| formula | space group | method | remark | result |
|---|---|---|---|---|
| SnAl2Te | I-42d | r2SCAN+rVV10 | - | lattice thermal conductivity κ_a at 300 K from r2SCAN BTE calculations 19.24 W m⁻¹ K⁻¹; lattice thermal conductivity along the b axis at 300 K (BTE, r2SCAN) 19.24 W m⁻¹ K⁻¹; c-axis κ_lat at 300 K from first-principles Boltzmann transport (r²SCAN) 16.60 W m⁻¹ K⁻¹; thermal-conductivity-weighted median phonon mean free path at 300 K from r2SCAN BTE calculations 254.0 nm; average LTC at 300 K excluding isotope scattering, from r2SCAN Boltzmann transport calculations 19.47 W m⁻¹ K⁻¹; 4ph scattering rate Γ_4ph normalised by the total rate for heat-carrying modes at 300 K (BTE with r2SCAN force constants) 14.0 % |
| NbSiO4 | I41/amd | r2SCAN meta-GGA | without scattering by spins | lattice thermal conductivity κ_a at 300 K from r2SCAN BTE calculations 17.94 W m⁻¹ K⁻¹; lattice thermal conductivity along the b axis at 300 K (BTE, r2SCAN) 17.94 W m⁻¹ K⁻¹; c-axis κ_lat at 300 K from first-principles Boltzmann transport (r²SCAN) 27.94 W m⁻¹ K⁻¹; average LTC at 300 K excluding isotope scattering, from r2SCAN Boltzmann transport calculations 21.32 W m⁻¹ K⁻¹; κ_L along the highest-κ direction at 300 K (r2SCAN, BTE) 27.94 W m⁻¹ K⁻¹ |
| Li6ZnO4 | P42/nmc | r2SCAN meta-GGA | - | lattice thermal conductivity κ_a at 300 K from r2SCAN BTE calculations 5.64 W m⁻¹ K⁻¹; lattice thermal conductivity along the b axis at 300 K (BTE, r2SCAN) 5.64 W m⁻¹ K⁻¹; c-axis κ_lat at 300 K from first-principles Boltzmann transport (r²SCAN) 6.22 W m⁻¹ K⁻¹; thermal-conductivity-weighted median phonon mean free path at 300 K from r2SCAN BTE calculations 29.3 nm; average LTC at 300 K excluding isotope scattering, from r2SCAN Boltzmann transport calculations 5.98 W m⁻¹ K⁻¹; 4ph scattering rate Γ_4ph normalised by the total rate for heat-carrying modes at 300 K (BTE with r2SCAN force constants) 6.6 % |
| NbLiN2 | Pnma | r2SCAN meta-GGA | - | lattice thermal conductivity κ_a at 300 K from r2SCAN BTE calculations 7.07 W m⁻¹ K⁻¹; lattice thermal conductivity along the b axis at 300 K (BTE, r2SCAN) 13.73 W m⁻¹ K⁻¹; c-axis κ_lat at 300 K from first-principles Boltzmann transport (r²SCAN) 5.78 W m⁻¹ K⁻¹; thermal-conductivity-weighted median phonon mean free path at 300 K from r2SCAN BTE calculations 28.0 nm; average LTC at 300 K excluding isotope scattering, from r2SCAN Boltzmann transport calculations 8.92 W m⁻¹ K⁻¹; 4ph scattering rate Γ_4ph normalised by the total rate for heat-carrying modes at 300 K (BTE with r2SCAN force constants) 11.6 % |